{"compound": "Mg8Hg3ReTe12", "space_group": "P1, No. 1", "method": "r2SCAN+rVV10", "G-modulus [GPa]": 12, "Young's modulus [GPa]": 33}
{"compound": "La2BN3", "space_group": "Cmcm, No. 63", "method": "DFT (r2SCAN)", "G-modulus [GPa]": 53, "Young's modulus [GPa]": 141}